DFT results

oxygen vacancy (V_O) close to the interface between amorphous Al₂O₃ and amorphous In₃GaZn₂O₈, d_int = 0.4 Å (in a-Al₂O₃, from interface #1) | r²SCAN (remark: one site in one model; one charge is only metastable; a lower structure may be missing; the same calculation in HSE06 missed its lab check) | transition level above valence band of amorphous In3GaZn2O8 (+2/0): 3.06 eV
substitutional W on an In site near the amorphous HfO₂/amorphous In₃GaZn₂O₈ interface, d_int = 1.3 Å (in a-In₃GaZn₂O₈, from interface #1) | HISS (remark: one site in one model; a metastable level in HSE06; the glass itself may hold the carrier; includes a wider rearrangement of the stack; the same calculation in HSE06 missed its lab check) | transition level above valence band of amorphous In3GaZn2O8 (+3/+2): 2.85 eV